crystal; symmetry; functional; remark; result
Al₂B₂BaO₇; R32, No. 155; r2SCAN; -; atomic volume 14.9 Å^3/atom
BiTa3O9; P21/m; derived from HSE06, and from the Bethe-Salpeter equation (on r²SCAN's bands, from G0W0's gap), with any spin-orbit correction; -; excitation energy of the lowest optically active exciton, including any spin-orbit correction 4.24 eV
BeFe₂(321) slab; I4/mcm, No. 140; r2SCAN; -; surface energy σ 2.68 J/m^2
F₆GaK₂Li(111) slab; Fm3̄m, No. 225; r2SCAN; may be polar; surface energy σ 1.02 J/m^2